Calculated properties

At the DFT (r2SCAN) level, tetragonal ScTi2PtN (space group I4/mcm) shows an absorptive part of the interband relative permittivity at 0.5 eV of 31, an absorptive part of the interband relative permittivity at 0.75 eV of 35, an absorptive part of the interband relative permittivity at 1 eV of 30, an absorptive part of the interband relative permittivity at 1.25 eV of 27, an absorptive part of the interband relative permittivity at 1.5 eV of 23 and an absorptive part of the interband relative permittivity at 2 eV of 24.
At the DFT (r2SCAN) level, monoclinic Ge3Se4 (space group C2/m) shows an absorptive part of the interband relative permittivity at 3 eV of 14 and an absorptive part of the interband relative permittivity at 5 eV of 10.
According to DFT (r2SCAN), orthorhombic La2Ge3Si (space group Pmm2) has an absorptive part of the interband relative permittivity at 0.5 eV of 74, an absorptive part of the interband relative permittivity at 0.75 eV of 41, an absorptive part of the interband relative permittivity at 1 eV of 30, an absorptive part of the interband relative permittivity at 1.25 eV of 28, an absorptive part of the interband relative permittivity at 1.5 eV of 23 and an absorptive part of the interband relative permittivity at 2 eV of 15.
At the DFT (r2SCAN) level, Sr4Pd3Cu (space group Pmm2) shows an absorptive part of the interband relative permittivity at 0.5 eV of 15, an absorptive part of the interband relative permittivity at 0.75 eV of 22, an absorptive part of the interband relative permittivity at 1 eV of 24, an absorptive part of the interband relative permittivity at 1.25 eV of 19, an absorptive part of the interband relative permittivity at 1.5 eV of 15 and an absorptive part of the interband relative permittivity at 2 eV of 12.